DFT results

BH2 on B-precovered Ir(211) (3.7 B/nm²), simulation cell of 1.09 nm² in the surface plane by rev-vdW-DF2 (remark: an adsorbed state may be short-lived) -> adsorbate net charge from Bader charge analysis -0.25 e, adsorption-induced work function change -0.12 eV, upper end of the adsorbate's harmonic vibrational spectrum 2604 cm⁻¹
antipolar orthorhombic (Pbca) ZrO2 with Ga on 6.25% of the cation sites and V on 6.25% of the cation sites, stress-free, one quasi-random Zr28Ga2V2O64 cell by r2SCAN meta-GGA (remark: not checked against measurements) -> smallest pseudocubic lattice constant 5.003 Å, intermediate pseudo-cubic cell parameter 5.073 Å, long-axis lattice parameter of the pseudocubic cell 5.227 Å
C vacancy with added 4 H near the interface of SiO2 on the polar faces of 4H-SiC, 3.8 Å deep in 4H-SiC, interface 1, Si-face (0001) 4H-SiC/SiO2 by HSE06 hybrid DFT (remark: one site in one model; one charge is only metastable; this method missed its lab check) -> trap energy E_T − E_V for the +1/0 transition, with E_V of 4H-SiC -0.30 eV
HfZrO4 [Pc], C on O's site next to interstitial H, on the O site with 1 Hf + 2 Zr neighbours at a mean 2.11 Å, net spin 0 μB at charge +1 and 1 μB at charge 0 by r2SCAN meta-GGA (remark: a lower electronic state was found; one charge is never the lowest (negative U); the carrier changes its orbital on the way; one vibration describes it poorly; the host also self-traps holes; such barriers missed their lab check, and real ones can be far lower) -> classical barrier for hole capture at charge state 0 (configuration-coordinate diagram) 0.01 eV